First-principles data

When VZr3HfN5 (I4mm, tetragonal) is calculated with GGA-PBEsol (remark: not the ground state), the DOS within ~0.2 eV of EF is 0.481 states/eV per atom, the spin polarization around the Fermi energy is 26.05 %, the isotropic shear modulus μ (Hill approximation) is 151.9 GPa, the VRH Young's modulus is 380.7 GPa, the c11 is 454.9 GPa and the c12 is 207.5 GPa. We ran r2SCAN+D3(BJ)-ATM on the In6Cu7(10-11) surface (R-3m, rhombohedral) (slab thickness = 8.9 Å) and found that its DOS within ~0.2 eV of EF is 0.287 states/eV per atom. When MnSc2Ge2 (P4/mbm, tetragonal) is calculated with HSE (remark: not the ground state), the DOS within ~0.2 eV of EF is 0.401 states/eV per atom, the spin polarization around the Fermi energy is -12.65 % and the largest single-site spin moment (m_max) is 4.259 μ_B. When the Al3Rh2Mn(110) surface (P4/mmm, tetragonal) (slab thickness = 8.3 Å) is calculated with HSE, the DOS within ~0.2 eV of EF is 0.312 states/eV per atom, the spin polarization around the Fermi energy is -12.03 % and the largest single-site spin moment (m_max) is 3.861 μ_B. We ran r2SCAN+rVV10 on the (110) surface of HfZrTi2N4 (P4mm) (8.8 Å film) and found that its DOS within ~0.2 eV of EF is 0.444 states/eV per atom. When Ni3Co (R-3m, rhombohedral) is calculated with r²SCAN, the DOS within ~0.2 eV of EF is 1.066 states/eV per atom, the ⟨vF⟩ is 3.451 10⁵ m/s, the spin polarization around the Fermi energy is -73.85 %, the isotropic shear modulus μ (Hill approximation) is 106.8 GPa, the VRH Young's modulus is 275.8 GPa and the c11 is 405.7 GPa. When a (110) film of MnAl4 (about 9 Å thick ({210} on the underlying cubic axes), with In for the outermost Al) is calculated with r²SCAN, the DOS within ~0.2 eV of EF is 0.476 states/eV per atom, the spin polarization around the Fermi energy is -19.49 % and the largest single-site spin moment (m_max) is 2.820 μ_B. We ran HSE on the Mo2Ti2N3(100) surface (I4/mmm, tetragonal) (slab thickness = 10.5 Å) and found that its DOS within ~0.2 eV of EF is 0.390 states/eV per atom.